First-principles data

When (Mg, O)-codoped zb-AlN (Mg on 2.08% of cation sites, O on 2.08% of anion sites) (stress-free, Al47MgN47O SQS supercell, one configuration) is calculated with GGA-PBEsol (remark: the same calculation in HSE06 missed its lab check), the calculated band gap (counting any defect levels) is 3.0 eV. When the gas-phase dissociation MgMeCl → MgMe + Cl is calculated with ωB97M-V//ωB97X-D3(BJ) (remark: not checked against measurements), the BDE at 0 K is 4.97 eV. We ran LAK on r²SCAN geometries on an O atom (bonded to 1 Ga and 2 Zn; 2.76 Å from the defect) at interstitial H (charge -1; as H on metal; nearest metals Ga at 1.5 Å, Zn at 2.2 Å, Zn at 2.3 Å, Zn at 2.9 Å and Zn at 3.4 Å) in a-Ga-Zn-O (cation ratio Ga:Zn = 1:2) (remark: such values missed their lab check; a learned potential made the glass; usually not the lowest form at this charge; the sign means little, as η is near 1) and found that its oxygen-17 quadrupolar coupling C_Q is 3.70 MHz. We ran PBE0-D3(BJ) on r²SCAN+rVV10 geometries on the reaction Si-O + HF → Si-F + H-O of one molecule with one Si-O bond in amorphous SiOₓ with x = 1.5 (modelled as Si44O66) (at one 1.65 Å bond picked for a low product, with the attacked Si bonded to 2 O and 2 Si, and the leaving O to 2 Si at an angle of 153° to the bond) (remark: the glass is a bond-switching model) and found that its calculated band gap at Γ of the host cell before the molecule is added is 4.65 eV, its calculated cell bandgap at the Γ point with the molecule adjacent, prior to reaction is 4.64 eV, its calculated Γ-point band gap of the cell at the transition state is 4.39 eV and its calculated zone-center band gap of the reacted supercell is 4.69 eV. When F adatom on free-standing monolayer GaTe is calculated with r²SCAN+rVV10 (remark: the same atoms are lower as another defect; not checked against measurements), the binding energy of the free neutral atom to the sheet (positive if bound) is 2.45 eV. When C4H6NO4⁻ = C4H5NO4²⁻ + H⁺ in water (ligand, in any protonation state: L-aspartate) is calculated with LC-ωPBE-D3(BJ)/SMD//B3LYP-D4 with no outer waters and a literature proton hydration energy (remark: the same calculation in ωB97M-V/SMD missed its lab check; the method's mean absolute error on like measurements is 3.8 log units), the acid dissociation constant (pKa) at 25 °C is 14.8. We ran transition-state theory on r²SCAN+rVV10 on the reaction [C4H9S]* + HfCp2Me2 → Me* + [C4H9S]Hf(C5H5)2Me (HfCp2Me2 = bis(cyclopentadienyl)dimethylhafnium) at a full inhibitor layer of butanethiol (bound by BuSH + OH* → C4H9S* + H2O; 3.3 per nm²), less one molecule per cell, on amorphous HfO2 surface with an OH density of 6.7 nm⁻² (surface cell area 1.19 nm², p = 10 Pa) (remark: not checked against measurements; an unconfirmed saddle; one patch of a glass that a learned potential made; with estimated vibrations) and found that its log10(r_net / s⁻¹) per site at 150 °C, competing reactions neglected is -13.3, its log10(r_net / s⁻¹) per site at 250 °C, competing reactions neglected is -9.9 and its log10(r_net / s⁻¹) per site at 350 °C, competing reactions neglected is -7.6. We ran optB88-vdW on rev-vdW-DF2 geometries on an ordered monolayer of the phosphonic acid C18H39O3P (R-PO(OH)2 → RPO3* + H2, R = octadecyl) on adsorbate-free Cu(111) surface (coverage 4.55 molecules nm⁻², 1 per surface cell) (remark: this kind of calculation missed its lab check; such changes were mostly too negative; noisy by about 0.05 eV) and found that its work function change upon coating is -1.07 eV. We ran r²SCAN on N on O's site in amorphous In-Ga-Zn oxide (In:Ga:Zn = 2:1:1) (charge -1, as a nitride ion, with N bonded to Zn at 1.88 Å, Ga at 1.90 Å, Ga at 2.03 Å, In at 2.20 Å) (remark: a learned potential made the glass) and found that its highest local vibrational mode frequency of the defect (harmonic, frozen host) is 680 1/cm and its net atomic charge of that N from Bader analysis is -1.56 e. We ran r²SCAN on an O atom (bonded to 1 In, 1 Ga and 1 Zn; 3.67 Å from the defect) at interstitial H (charge +1; as a hydroxyl; nearest metals Zn at 2.4 Å, In at 2.5 Å, Zn at 2.6 Å, Ga at 3.3 Å and Ga at 3.7 Å) in amorphous InGaZnO4 of low density (4.75 g/cm³) (remark: not checked against measurements; a learned potential made the glass; without the cell's charged background, about 0.2 eV higher per unit of positive charge; with the core hole its sign may differ) and found that its O 1s binding energy shift in the initial-state approximation, relative to the O mean in the pristine film is 0.07 eV and its initial-state ΔBE(O 1s) vs. the same atom without the defect is 0.07 eV. We ran RPBE + Boltzmann transport with electron-phonon scattering on NiSi2 (Fm-3m) (remark: the same calculation in r2SCAN missed its lab check on Hall coefficients for a constant mean free path) and found that its ordinary Hall effect (OHE) coefficient at 295 K (weak field, negative for electrons) is 2.05 ×10⁻¹⁰ m³/C and its phonon-limited μH(295 K) is 18 cm²/Vs. When the gas-phase dissociative electron attachment e⁻ + TiCp(OH) → Ti(OH) + Cp⁻ is calculated with PBE0-D3(BJ)//ωB97X-D3(BJ) (remark: not checked against measurements; a ground state's spin is unsure), the reaction threshold energy from thermochemistry at 0 K is 2.71 eV. We ran HSE on Fe at the Ga position in zinc-blende GaAs (F-43m) (remark: this method missed its lab check) and found that its highest stable charge q is 0.00 e and its lowest charge state that is stable is -1 e. We ran ωB97M-V//ωB97X-D3(BJ) on FeF(CO)2⁻(g) → Fe(CO)2⁻(g) + F(g) (remark: not checked against measurements; unsure, as CCSD(T) disagrees; spin-contaminated; a ground state's spin is unsure) and found that its dissociation energy (T = 0 K) is 5.87 eV. When the reaction Ta(CH3)3Cl2(g) + H2(g) → Ta(s) + 3 CH3(g) + 2 HCl(g) is calculated with optB88-vdW//rev-vdW-DF2 (remark: this method missed its lab check, putting depositions too far uphill), the electronic energy of reaction is 6.63 eV, the Gibbs free energy of reaction at 200 °C and 1 bar partial pressure of each gas is 4.34 eV, the Gibbs free energy of reaction at 300 °C and 1 bar partial pressure of each gas is 3.92 eV and the Gibbs free energy of reaction at 400 °C and 1 bar partial pressure of each gas is 3.50 eV. When amorphous SrTiO3 with one added K atom (q = +1, EF = Eg/2 above the VBM, average of the lowest-energy sites of all cells) is calculated with HSE06 on r²SCAN geometries (remark: not checked against measurements; a learned potential made the glass), the dissolution energy with respect to a free K atom is -2.40 eV. When the reaction aniline → C6H6N* + H* (by C-H scission, on the surface's metal atoms) on W(110), with half a layer of O in threefold hollows (2×1) (1.13 nm² cell) is calculated with RPBE//r²SCAN+rVV10 (remark: not checked against measurements), the ΔEr for forming the adsorbed products from the non-interacting reactants is 0.76 eV. When N at the Cu/TaN coincidence phase boundary, (111) plane of Cu against the Ta-terminated (0001) plane of WC-type TaN (interfacial solute density of one atom per 0.66 nm², 4:3 surface cells in coincidence at 30°, TaN side strained by -0.6% and -0.6%) is calculated with RPBE (remark: the same calculation in r2SCAN missed its lab check; an idealized interface, with no sites tried inside the TaN; the conductor would break within itself first), the effect of solute on work of separation, per solute atom, Rice-Wang (positive = cohesion-enhancing, negative = embrittling), Cu-side fracture surface carrying the solute is 2.06 eV. When the gas-phase dissociative ionization e⁻ + MeSH → SMe⁺ + H + 2 e⁻ (parent molecule: methanethiol) is calculated with B2GP-PLYP-D3(BJ)//ωB97X-D3(BJ) (remark: not checked against measurements), the reaction threshold energy from thermochemistry at 0 K is 12.68 eV. When an isolated pair of neutral Be and P atoms (lowest electronic state found, spin-unrestricted) is calculated with scalar-relativistic r²SCAN, the ⟨S^2⟩ at 1.3 Å separation is 0.76, the ⟨S^2⟩ at 1.4 Å separation is 0.77, the ⟨S^2⟩ at 1.5 Å separation is 0.76, the ⟨S^2⟩ at 1.6 Å separation is 0.76 and the ⟨S^2⟩ at 1.8 Å separation is 0.76. When the gas-phase reaction Nb((CH3)3CN)(N(CH3)2)3 → Nb((CH3)3CN)(CH3NCH2)(N(CH3)2) + HN(CH3)2 is calculated with rev-vdW-DF2//PBE0-D3(BJ) (remark: not checked against measurements), the 298 K enthalpy of reaction is 220.4 kJ mol⁻¹. When the reaction Si-O + HF → Si-F + H-O of one molecule with one Si-O bond in amorphous Hf2Si2O5N2 (at one 1.68 Å bond picked as typical, with the attacked Si bonded to 2 O and 2 N, and the leaving O to 1 Si and 2 Hf at angles of 92° and 127° to the bond) is calculated with r²SCAN+rVV10 (remark: this method missed its lab check on reaction energies; a learned potential made the glass; other bonds change too; the search is unsure in glasses with a metal; the attacked bond doesn't fully break), the ΔG_rxn (25 °C, each gas at 1 bar) is 0.21 eV, the ΔG_rxn (400 °C, each gas at 1 bar) is 0.78 eV and the ΔG_rxn (900 °C, each gas at 1 bar) is 1.52 eV. We ran GGA-PBEsol on Pca2₁ ZrO2 with 6.25% Y on cation sites, compensated by vacancies on 1.56% of O sites ((001) film, +2% biaxial strain, Zr30Y2O63 SQS cell, homogeneous polarization switching via Pbcm with O crossing the cation planes) (remark: not checked against measurements) and found that its energy barrier for polarization reversal is 142.1 meV per formula unit, its end-point energy difference of the switching path (final minus initial) at fixed dopant arrangement is 2.9 meV per formula unit and its c-axis spontaneous polarization, half the polarization change on switching is 68.8 μC/cm². We ran r²SCAN on w-Zn0.67Mg0.33O with 2.08% Ce and 2.08% compensating vacancies on the cation sublattice (stress-free, Zn30Mg16CeO48 SQS supercell, one configuration) (remark: the same calculation in r2SCAN+rVV10 missed its lab check) and found that its high-frequency dielectric constant perpendicular to the c axis is 3.71 and its ε∞ (E ∥ c) is 3.78. When an O atom (bonded to 1 In, 1 Ga and 1 Zn; 3.53 Å from the defect) at an O vacancy (charge +2; the missing O was bonded to 2 In and 1 Ga; nearest metals In at 2.3 Å, In at 2.3 Å, Ga at 2.4 Å, Zn at 2.6 Å and Zn at 3.4 Å) in amorphous In-Ga-Zn oxide (In:Ga:Zn = 4:2:3) is calculated with HSE06 on r²SCAN geometries (remark: such values missed their lab check; a learned potential made the glass), the oxygen-17 quadrupolar coupling C_Q is 6.50 MHz. We ran LDA on perovskite CaTiO3 ((110) film clamped to the lattice of SrRuO3, space group Pna21, pseudocubic axes a ≤ b, single domain at 0 K and fixed strain) (remark: the same calculation in r2SCAN+rVV10 missed its lab check; the cell is polar, so this may be a frozen ferroelectric's response; r2SCAN+rVV10 overestimates undoped CaTiO3's permittivity) and found that its smallest eigenvalue of the static dielectric tensor is 71.4, its intermediate principal static dielectric constant is 139 and its static dielectric constant εs (largest principal component) is 148. When a Ga atom (bonded to 4 O; 2.36 Å from the defect) at an O vacancy (charge +2; the missing O was bonded to 2 Ga and 2 Zn; nearest metals Ga at 1.8 Å, Ga at 2.4 Å, Zn at 2.5 Å, Zn at 2.8 Å and Zn at 2.8 Å) in a-Ga-Zn-O (cation ratio Ga:Zn = 1:1) is calculated with LAK on r²SCAN geometries (remark: such values missed their lab check; a learned potential made the glass; includes a lasting rearrangement of the glass), the ⁷¹Ga quadrupole coupling constant (C_Q) is -13.9 MHz. When the band of the Si-H stretch of SiH bonded to three Si (2 modes per cell) at the reacting site before the step AsH3(g) → AsH2* + H* (at two bonded surface atoms (bare Si and bare Si)) on otherwise H-saturated Si(110) surface (1.3 nm² surface cell) is calculated with r²SCAN+rVV10, the average bond length for the stretching mode is 1.496 Å and the Cartesian IFC between the bonded atoms in the bond direction is 15.7 eV/Å². We ran HSE06 ΔSCF on r²SCAN geometries on an O atom (neighbours Ga at 1.82 Å (which has 4 O), Ga at 1.83 Å (4 O), Zn at 2.17 Å (5 O); 2.45 Å from the defect) at interstitial H (charge -1; as H on metal; nearest metals Ga at 1.6 Å, Zn at 1.9 Å, Zn at 2.6 Å, Ga at 2.7 Å and Ga at 3.1 Å) in amorphous In-Ga-Zn oxide (In:Ga:Zn = 1:3:6) (remark: not checked against measurements; a learned potential made the glass; usually not the lowest form at this charge; without the cell's charged background, about 0.2 eV higher per unit of positive charge) and found that its O 1s core-level shift (CLS) from the mean O binding energy in the pristine film is -0.35 eV. When a free-standing (10-10) film of 6 cation layers cut from wurtzite (P63mc) ZnO (2×1 cell, with 3 HF taken up on each face per 34 Å² cell) is calculated with r²SCAN+rVV10 (remark: the same calculation in HSE06 missed its lab check; sensitive to the arrangement of H; the k-mesh can miss a band edge), the average bulk-referenced IP of the two surfaces is 6.41 eV. We ran HSE on substitutional F on the O site in amorphous In-Ga-O (In:Ga = 1:1) (in place of an O atom that had three Ga neighbors at 1.85, 1.88 and 2.04 Å, Fermi level at the bottom of the conduction band, with 1/2 F2 and 1/2 O2 as references) (remark: a learned potential made the glass; not checked against measurements; one site in one model; includes a lasting rearrangement of the glass) and found that its formation energy in charge state +1 is -0.69 eV. When the gas-phase reaction SnCl3(OEt) → SnCl2(OEt) + Cl is calculated with r²SCAN-D4//PBE0-D3(BJ), the BDE_298 is 341.1 kJ mol⁻¹.